Computed values

Ti3Rh6Sn2Ge (space group Immm) by PBEsol -> incompressibility 209 GPa
In5Ga3P8 (space group Cm) by HSE06 -> calculated width of the largest electronic gap close to EF 1.676 eV, calculated energy gap between occupied and unoccupied states 1.676 eV
CdHgIn8Sb8Se2 (space group Cm) by HSE06 (remark: doubtful: it includes the strain energy of another functional's geometry) -> mixing energy relative to CdIn₄Sb₄Se and HgIn₄Sb₄Se in the R3m structure -0.712 meV per atom
Ti2VPd9 (space group P4/mmm), neutral Pd-on-V antisite, 48-atom cell, from the pure elements by PBEsol -> E_form 0.14 eV
BaSr₃Sb₂O (space group I4mm, tetragonal) by r2SCAN+D4 -> electron effective mass 0.23 m0
kyanite (Al₂SiO₅) (space group P1̄, triclinic), Bi_Si (site 1 of 2), 1 in 4 by rSCAN -> total magnetic moment per cell 1 Bohr magnetons, max. atomic spin moment ms 0.236 Bohr magnetons
RuCoGaGe (110) surface (space group F4̄3m, cubic), 4.2 Å film by AM05 -> work function φ 4.60 eV
VSiTe (space group P4/nmm, tetragonal), I_Te, 1 in 8 by optPBE-vdW -> substitutional energy 0.06 eV